Simulation summary

missing O atom with 2 H atoms added, near the boundary of monoclinic HfO2(001) on amorphous SiO2, 0.2 Å into the monoclinic HfO2 from interface 1; HISS (remark: one site in one model; a metastable level in HSE06; the passivant doesn't stay bonded at the defect; the defect moves or rebonds away from this site; a nearby site is lower; a lower state of another sort isn't counted; the same calculation in HSE06 missed its lab check); E_t − E_V (+4/+3, m-HfO2) 6.38 eV